Calculated properties

Q: What does harmonic transition-state theory on RPBE//rev-vdW-DF2 give for the reaction Rh(EtCp)(cod)* → Rh(cyclo[CH2CH2CHCHCH2CHCHCH])(EtCp)* + H* on Rh(111) (cod: 1,5-cyclooctadiene) (remark: an adsorbate's ring lies on the surface, and has nearly left its metal)?
A: The lg(k_rev/s⁻¹) at 300 °C, site-normalised, unit coverages is 3.9.

Task: estimate the harmonic transition-state theory on optB88-vdW//rev-vdW-DF2 result for the reaction ZrCp2* → Zr(cyclo[CCHCHCHCH])(Cp)* + H* on Al-terminated D023-ZrAl3(110) (remark: the same calculation in rev-vdW-DF2 missed its lab check on barriers; an adsorbate's ring lies on the surface, and has nearly left its metal).
Answer: lg(k_rev/s⁻¹) at 300 °C, site-normalised, unit coverages 1.3

Q: What does harmonic transition-state theory on optB88-vdW//rev-vdW-DF2 give for the reaction Ni(tmeda)Cl* + Al(CH3)2Cl2* → Ni(tmeda)(CH3)Cl* + Al(CH3)Cl2* on Al-terminated Ni2Al3(10-11) (tmeda: tetramethylethylenediamine) (remark: the same calculation in rev-vdW-DF2 missed its lab check on barriers; a bond is so stretched that an adsorbate may be little more than its pieces; the barrier may be far too high, as the path may not begin at the reactant's lowest pose; further bonds break past the saddle)?
A: The lg(k_rev/s⁻¹) at 300 °C, site-normalised, unit coverages is -1.3.

Task: estimate the harmonic transition-state theory on RPBE//rev-vdW-DF2 result for breakdown of Al(CH3)3Cl already adsorbed on tungsten (110) into Al(CH3)2Cl* and CH3*.
Answer: lg(k_rev/s⁻¹) at 300 °C, site-normalised, unit coverages 8.5

Task: estimate the harmonic transition-state theory on RPBE//rev-vdW-DF2 result for the reaction Si(CH3)3(OCH(CH2N(CH3)2)(CH3))* → Si(CH3)2(OCH(CH2N(CH3)2)(CH3))* + CH3* on Cu(111).
Answer: lg(k_rev/s⁻¹) at 300 °C, site-normalised, unit coverages -0.9 and log10 of the reactive sticking coefficient at 300 °C -36.1

Q: What does harmonic transition-state theory on RPBE//rev-vdW-DF2 give for the elementary step SiH2Cl2* → SiH2Cl* + Cl* on CoSi(100) (Co/Si termination, Si precoverage 13.7 nm⁻²) (surface cell area 1.17 nm²)?
A: The lg(k_rev/s⁻¹) at 300 °C, site-normalised, unit coverages is -5.4 and the log10 of the reactive sticking coefficient at 300 °C is -12.4.

Task: estimate the harmonic transition-state theory on RPBE//rev-vdW-DF2 result for breakdown of Pt(CH3)(CO)2 already adsorbed on platinum (111) into Pt(CH3)(CO)* and CO*.
Answer: lg(k_rev/s⁻¹) at 300 °C, site-normalised, unit coverages 8.9

Q: What does harmonic transition-state theory on r2SCAN+rVV10//rev-vdW-DF2 give for the reaction Si3H8* → SiH3SiH2* + SiH3* on Si-terminated NiSi2(111) precovered with 8.7 Cl per nm² (1.15 nm² cell) (remark: the same calculation in rev-vdW-DF2 missed its lab check on clean surfaces' barriers; the surface itself rearranges; the layer rearranges into a higher form than its reference, and a lower one may exist; an adsorbed state may be short-lived; no saddle, and the path may rise further)?
A: The lg(k_rev/s⁻¹) at 300 °C, site-normalised, unit coverages is 3.7.

Q: What does harmonic transition-state theory on r2SCAN+rVV10//rev-vdW-DF2 give for NiCl2* → NiCl* + Cl* on Ni-precovered Ni/Si-terminated NiSi(111) (7.8 Ni/nm²) (surface cell area 1.16 nm²) (remark: the same calculation in rev-vdW-DF2 missed its lab check on clean surfaces' barriers; the barrier may be too high, as the path starts above the reactants' lowest state; the saddle has no imaginary mode on a rigid slab)?
A: The lg(k_rev/s⁻¹) at 300 °C, site-normalised, unit coverages is 8.0 and the log10 of the reactive sticking coefficient at 300 °C is 0.0.

Q: What does harmonic transition-state theory on RPBE//rev-vdW-DF2 give for the reaction SiH2Cl2* → SiH2Cl* + Cl* on Ru/Si-terminated CsCl-type RuSi(110) precovered with 7.2 Cl per nm² (surface cell area 0.97 nm²) (remark: the saddle has no imaginary mode on a rigid slab; the surface itself rearranges; the layer rearranges into a higher form than its reference, and a lower one may exist; the saddle is mainly another motion than the bond's breaking)?
A: The lg(k_rev/s⁻¹) at 300 °C, site-normalised, unit coverages is 6.4 and the log₁₀ of the reaction probability per gas-surface collision at 300 °C, without blocking by the layer is -20.9.

Task: estimate the harmonic transition-state theory on rev-vdW-DF2 result for surface Al(CH3)3 splitting into Al(CH3)2 and CH3, all adsorbed, on Al/Ni-terminated NiAl(110) precovered with 3.7 C5H5 (Cp) per nm² (surface cell area 1.64 nm²) (remark: this method missed its lab check on clean surfaces' barriers; an adsorbed state may be short-lived; the barrier may be too high, as the path starts above the reactants' lowest state; the saddle has no imaginary mode on a rigid slab; the saddle is mainly another motion than the bond's breaking).
Answer: lg(k_rev/s⁻¹) at 300 °C, site-normalised, unit coverages 3.1

Q: What does harmonic transition-state theory on optB88-vdW//rev-vdW-DF2 give for H–N bond cleavage in adsorbed NH, leaving H* and N*, on Ti5Si3(0001) with mixed Si/Ti termination (remark: the same calculation in rev-vdW-DF2 missed its lab check on barriers; the program warned about an electronic state; an adsorbed atom has sunk below the surface)?
A: The lg(k_rev/s⁻¹) at 300 °C, site-normalised, unit coverages is -19.9.

Q: What does harmonic transition-state theory on RPBE//rev-vdW-DF2 give for Al(CH3)2* → Al(CH3)* + CH3* on the Al/Co-terminated CoAl(110) surface with 14.3 preadsorbed Al atoms/nm² (surface cell area 0.91 nm²) (remark: no saddle, as the path falls straight to the products)?
A: The lg(k_rev/s⁻¹) at 300 °C, site-normalised, unit coverages is -0.1.

Task: estimate the harmonic transition-state theory on RPBE//rev-vdW-DF2 result for the reaction Al(iPr-amd)(CH3)2* → Al(iPr-amd)(CH3)* + CH3* on Al/Cu-terminated θ-CuAl2(101) (iPr-amd: N,N'-diisopropylacetamidinate) (remark: an earlier saddle may be higher; no saddle was found on the path).
Answer: lg(k_rev/s⁻¹) at 300 °C, site-normalised, unit coverages 4.9 and log10 of the reactive sticking coefficient at 300 °C -17.6

Q: What does harmonic transition-state theory on optB88-vdW//rev-vdW-DF2 give for the reaction MoO2Cl2* + Si* → MoO2Cl* + SiCl* on Si-terminated Mo3Si(110) precovered with 11.8 O per nm² (surface cell area 1.35 nm²) (remark: the same calculation in rev-vdW-DF2 missed its lab check on clean surfaces' barriers; the surface itself rearranges; the layer rearranges into a higher form than its reference, and a lower one may exist; an adsorbed state may be short-lived; the layer has a lower arrangement that the search missed; the barrier may be too high, as the path starts above the reactants' lowest state)?
A: The lg(k_rev/s⁻¹) at 300 °C, site-normalised, unit coverages is -26.9.

Task: estimate the harmonic transition-state theory on RPBE//rev-vdW-DF2 result for the reaction Al(CH3CH(CH2)CH3)(Cp)* → Al(CH3CH(CH2)CH3)* + (Cp)* on Al/Ru-terminated RuAl(110).
Answer: lg(k_rev/s⁻¹) at 300 °C, site-normalised, unit coverages 6.9